Computed values

Crystal, Case, Functional, Remark, "log10 k at 100 °C (high-pressure limit, k in cm³ molecule⁻¹ s⁻¹)", "log10 k at 200 °C (high-pressure limit, k in cm³ molecule⁻¹ s⁻¹)", "log10 k at 300 °C (high-pressure limit, k in cm³ molecule⁻¹ s⁻¹)", "log10 k at 400 °C (high-pressure limit, k in cm³ molecule⁻¹ s⁻¹)"
Nb(CH3)3F2 + Al(CH3)3 → Nb(CH3)4F + Al(CH3)2F (gas-phase ligand exchange), -, transition-state theory with Eckart tunneling on r2SCAN-D4//ωB97X-D3(BJ), not checked against measurements, -19.3, -18.4, -17.7, -17.2
the gas-phase abstraction Rh(Me-amd)(CO)2 + O → Rh(CH3NC(CH3)NCH2)(CO)2 + OH, "Me-amd: N,N'-dimethylacetamidinate", transition-state theory with Eckart tunneling on r2SCAN-D4//ωB97X-D3(BJ), "not checked against measurements; in ωB97M-V at 300 °C it's limited by collisions, so only an upper bound; overstated, as the saddle lies below the reactants; the pair may be trapped as a complex", -9.2, -9.2, -9.2, -9.1
gas-phase abstraction Ni(dmap)2 + CH3 → Ni(CH3N(CH3)CH2CH(CH2)O)(dmap) + CH4, dmap: 1-dimethylamino-2-propoxide, transition-state theory with Eckart tunneling on PW6B95-D3(BJ)//ωB97X-D3(BJ), not checked against measurements, -18.4, -17.5, -16.8, -16.2
abstraction reaction CoH(PF3)4 + Cl → Co(PF3)4 + HCl in the gas phase, -, transition-state theory with Eckart tunneling on ωB97M-V//ωB97X-D3(BJ) (ωB97X-V for some structures), "not checked against measurements; in ωB97M-V at 300 °C it's limited by collisions, so only an upper bound; overstated, as the saddle lies below the reactants", -9.4, -9.4, -9.3, -9.3